crystal	system	theory	remark	energy difference between the reversed and initial states at fixed dopant positions [meV per formula unit]	spontaneous polarization P_s (half the switched charge along c) [μC/cm²]
polar orthorhombic (Pca21) Hf0.5Zr0.5O2 with Al on 6.25% of the cation sites and F on 3.12% of the anion sites	stress-free, one quasi-random Hf15Zr15Al2O62F2 cell, uniform polarization reversal with the polar and spacer layers swapping roles	LDA	not checked against measurements	30.0	49.0